When the (001) surface plane of TiGa intermetallic (#141) (4.8-Å-thick slab) is calculated with SCAN+rVV10, the near-Fermi-level density of states (DOS, window half-width ≈ 0.2 eV) is 1.381 states/eV per atom.